Calculated properties

gaseous TiF3(NMe2), name: (dimethylamido)trifluorotitanium by ωB97X-D3(BJ) -> largest F–Ti–N bond angle 108 degrees
wurtzite GaN with Ca on 8.33% of the cation sites and Ti on 8.33% of the cation sites, stress-free, one quasi-random Ga40Ca4Ti4N48 cell by PBEsol (remark: not checked against measurements) -> longitudinal bulk acoustic wave velocity along the c axis, open circuit 7.33 km/s
bare W(100), one impact of a neutral 8 eV He atom, incident along the normal, on a line that passes 0.90 Å from W at the top and 1.31 Å from W 1.5 Å below the top, slab at 0 K, at the moment of the greatest force on the projectile by RPBE on r²SCAN geometries (remark: not checked against measurements; one trajectory, not a mean) -> potential energy referenced to the undisturbed surface and a distant projectile 6.13 eV
gas-phase reaction SiCl(CH3)3 + Si(OOH)(OSiH3)3 → Si(CH3)3(OOSi(OSiH3)3) + HCl, second reactant: a molecular model of a hydroperoxide; surface modeled: silica by transition-state theory with Eckart tunneling on PBE0-D3(BJ)//ωB97X-D3(BJ) (remark: not checked against measurements) -> log10 k<sub>HPL</sub> at 100 °C (k in cm³/molecule/s) -30.3, log10 k<sub>HPL</sub> at 200 °C (k in cm³/molecule/s) -27.4, log10 k<sub>HPL</sub> at 300 °C (k in cm³/molecule/s) -25.5, log10 k<sub>HPL</sub> at 400 °C (k in cm³/molecule/s) -24.2